Computed values

gaseous WPhCl5⁺, doublet, cation of: pentachloro(phenyl)tungsten; ωB97X-D3(BJ); W-C distance (center to ligand): 2.203 Å; shortest W-Cl distance (center to ligand): 2.237 Å; longest W-Cl distance (center to ligand): 2.341 Å; smallest C-W-Cl angle: 65 degrees; largest C-W-Cl angle: 152 degrees; smallest Cl-W-Cl angle: 87 degrees
pristine (100) surface of TiN, reaction Mo(C6H6)2 → C12H11Mo* + H* (by C-H scission, on the surface's metal atoms) at a full inhibitor layer of acetylacetone (enol) (bound by Hacac → C5H7O2* + ½ H2; 3.4 per nm²), less one molecule per cell,, 1.78 nm² slab cell, gas phase at 10 Pa; transition-state theory on rev-vdW-DF2//r2SCAN+rVV10 (remark: not checked against measurements; a structure isn't fully relaxed; from a constrained structure, not a true saddle; its electronic state is in doubt; the final products' energy is unknown; with estimated vibrations); log10 of the net rate per site in s⁻¹, ignoring competing reactions (150 °C): -32.5; log10 of the net rate per site in s⁻¹, ignoring competing reactions (250 °C): -26.2; log10 of the net rate per site in s⁻¹, ignoring competing reactions (350 °C): -22.0